r²SCAN predicts that TbErCu₂O₄ (P3̄m1, trigonal) has a formation enthalpy of -2.62 eV atom⁻¹.